DFT results

compound	functional	Ta-N distance (centre to ligand) [Å]	Ta-O distance (centre to ligand) [Å]	intrinsic atomic orbital charge on the central Ta [e]	Bader charge on the central Ta [e]
gaseous Ta(NEt)(OH)3	PBE0-D3(BJ)	1.760	1.909	1.66	2.77